Simulation summary

GeSi3 (space group #160) by GW (G₀W₀@PBE) → computed minimum vertical band gap 1.674 eV
HfZrTi2O8 (space group #25) by HSE06+D3(BJ)-ATM → computed minimum vertical band gap 3.742 eV
YZn3PAs2 (space group #187) by PBE0@PBE → computed minimum vertical band gap 2.216 eV
NaNbO2S (space group #123), P = 20 GPa by GW (G₀W₀@PBEsol) → computed minimum vertical band gap 1.554 eV